DFT results

SCAN predicts that InYN₂ (R3̄m, no. 166) has a hole mass (harmonic mean over directions) of 0.633 m_e.

rVV10 predicts that an ultrathin sheet of GeSe has a hole mass (harmonic mean over directions) of 0.246 m_e.

WC predicts that zinc-blende BSb has a hole mass (harmonic mean over directions) of 0.203 m_e.

PBEsol gives a sheet of Hf2TiS6 a hole mass (harmonic mean over directions) of 0.201 m_e.

PBEsol predicts that CrO (P4₂/mmc, no. 131) ((001) biaxial strain, ε = -0.8%) (remark: doubtful) has a hole mass (harmonic mean over directions) of 6.288 m_e.

AM05 gives Ti₂YKO₆ (P4/mmm, no. 123) (at 6 GPa) a hole mass (harmonic mean over directions) of 1.377 m_e.

PBE gives VNa₃As₂Cl₂ (Fmm2, no. 42) (at 0.5 GPa) a hole mass (harmonic mean over directions) of 0.417 m_e.

r²SCAN+SOC predicts that SnMgSiO₅ (Amm2, no. 38) (under uniaxial strain of +0.8% in the [001] direction) has a hole mass (harmonic mean over directions) of 2.736 m_e, an energy relative to the unstrained cell of 0.473 meV/atom and a uniaxial stress, positive in tension of 1.703 GPa.

LAK predicts that Mo₄Se₅S₃ (Cm, no. 8) has a hole mass (harmonic mean over directions) of 0.843 m_e.

PBE+D3(BJ) gives ZnHgI4 (P-4m2) a hole mass (harmonic mean over directions) of 0.567 m_e.

PBE predicts that Zn₃Mg₂S₃Se₂ (R3m, no. 160) has a hole mass (harmonic mean over directions) of 0.433 m_e.

PBE gives NbPb₂LaO₆ (Pmm2, no. 25) a hole mass (harmonic mean over directions) of 1.000 m_e.

PBEsol predicts that Zn₄CdMgO₆ (P2/m, no. 10) ((001) biaxial strain, ε = +1.6%) (remark: doubtful) has a hole mass (harmonic mean over directions) of 0.721 m_e.

PBE gives Zn₂CdS₃ (P3m1, no. 156) a hole mass (harmonic mean over directions) of 0.482 m_e.

PBE gives CsS₂O₆ (R3̄m, no. 166) a hole mass (harmonic mean over directions) of 0.843 m_e, a shear modulus (Hill average) of 58.19 GPa, a Young's modulus (Hill average) of 150.5 GPa, an elastic constant C11 of 238.4 GPa and an elastic constant C12 of 49.01 GPa.

PBE+D3(BJ) gives an ultrathin sheet of Ga₂SeS (remark: doubtful) a hole mass (harmonic mean over directions) of 2.730 m_e.

r²SCAN+rVV10 predicts that SnSrBr₄ (P4/nmm, no. 129) has a hole mass (harmonic mean over directions) of 1.000 m_e.

PBEsol predicts that AlInSb₂ (P4̄m2, no. 115) (under uniaxial strain of +0.8% in the [001] direction) has a hole mass (harmonic mean over directions) of 0.084 m_e, an energy relative to the unstrained cell of 0.209 meV/atom and a uniaxial stress, positive in tension of 0.360 GPa.

PBEsol predicts that SnGe2N4 (R3m) (+1.2% shear strain between [1-100] and [11-20]) (remark: doubtful) has a hole mass (harmonic mean over directions) of 1.141 m_e.

rev-vdW-DF2 predicts that ZrPtS2Se2 (P2/m) has a hole mass (harmonic mean over directions) of 0.514 m_e.

revTPSS predicts that ilmenite-type NbLiO₃ has a hole mass (harmonic mean over directions) of 1.725 m_e.

PBEsol predicts that MgZnSi2O6 (Cm) (on the lattice of MgZnGe2O6) (remark: doubtful) has a hole mass (harmonic mean over directions) of 6.400 m_e.

LAK gives Sn₂LaLiO₆ (Pmm2, no. 25) (remark: doubtful) a hole mass (harmonic mean over directions) of 1.937 m_e.

PBEsol predicts that SnMg₄SiO₈ (P3m1, no. 156) (under uniaxial strain of +0.5% in the [0001] direction) has a hole mass (harmonic mean over directions) of 3.439 m_e, an energy relative to the unstrained cell of 0.201 meV/atom and a uniaxial stress, positive in tension of 1.352 GPa.